First-principles data

| formula | symmetry | case | theory | remark | result |
|---|---|---|---|---|---|
| cubic ScAl3 | Pm-3m, #221 | 0.2 at.% excess Sc | PBEsol + dilute-defect thermodynamics | the same calculation in r2SCAN missed its lab check on diffusion in compounds; a lower path may exist | effective activation energy for Sc vacancy-mediated diffusion at 300 °C (formation + migration) 6.06 eV; effective diffusion activation energy at 300 °C, divacancy mechanism, including formation and migration terms 5.23 eV |
| ScSi | Cmcm | 0.2 at.% excess Sc | r²SCAN + dilute-defect thermodynamics | this method missed its lab check on diffusion in compounds | Q_eff for Sc vacancy-mediated diffusion, ∥ b, 300 °C (E_f + E_m) 6.66 eV; Q_eff ∥ b (300 °C, Sc antisite-vacancy pair, formation + migration) 3.78 eV; E_a^eff (Sc_i, b axis, 300 °C), formation + migration 5.81 eV |